Calculated properties

We ran r²SCAN+rVV10 on monoclinic francium aluminum antimonide Fr6AlSb3 in No. 11 and found that its computed direct gap Eg^dir is 0.73 eV.
When hexagonal Co5Ge2Bi in No. 194 is calculated with r²SCAN+rVV10, the ΔHf is 0.10 eV atom⁻¹.
When Ba5Ta6O18 in Pmmm is calculated with DFT (r2SCAN), the cell volume per atom is 13.9 Å³/atom.
We ran r²SCAN+D4 on TiNbTe4 in P21/m and found that its mass per unit volume is 6.59 g/cm3, its decomposition energy (negative if stable) is 13 meV/atom and its N(EF) is 0.51 per eV per atom.
When orthorhombic actinium indium arsenide Ac5InAs4(010) surface in No. 63 is calculated with DFT (r2SCAN), the r²SCAN adsorption energy E_ads of molecularly adsorbed H2 is -0.11 eV.
When tetragonal titanium diarsenide in No. 140 is calculated with DFT (r2SCAN), the cell volume per atom is 17.1 Å³/atom.
We ran DFT (r2SCAN) on full-Heusler Fe2TiGe(311) surface in No. 225 (spin polarization neglected) and found that its E_surf is 3.11 J/m2.
We ran DFT (r2SCAN) on monoclinic Ca2Mg3H2Si2O8 in No. 14 and found that its cell volume per atom is 11.8 Å³/atom.
When tetragonal tantalum niobium sulfide TaNb4S4(120) surface in No. 87 is calculated with DFT (r2SCAN) (remark: perhaps lowered by a distortion), the E_surf is 1.01 J/m2.
We ran HSE06+D3 on rhombohedral sodium tin nitride NaSnN in No. 160 and found that its computed energy band gap is 2.06 eV.
We ran DFT (r2SCAN) on tetragonal Ta-Co-Ni compound TaCoNi2 in No. 139 and found that its G is 102 GPa and its modulus of elasticity is 267 GPa.
When Ti2AuC MAX phase(10-10) surface is calculated with DFT (r2SCAN), the E_surf is 1.72 J/m2.